First-principles data

MoAl2 (I4/mmm), on the lattice of CoAl2 by r2SCAN meta-GGA → N(E) within ~0.2 eV of EF 0.781 states/eV per atom, average vF 3.473 10⁵ m/s
La2Ag4Al3Si (P-4m2) by r2SCAN meta-GGA (remark: doubtful) → N(E) within ~0.2 eV of EF 0.558 states/eV per atom
Bi3Ga4Sb (R3m) by optPBE-vdW → N(E) within ~0.2 eV of EF 0.084 states/eV per atom
Cu3Sn (P6_3/mmc), strained +3% in shear between [0001] and [11-20] by r2SCAN meta-GGA (remark: doubtful) → N(E) within ~0.2 eV of EF 0.277 states/eV per atom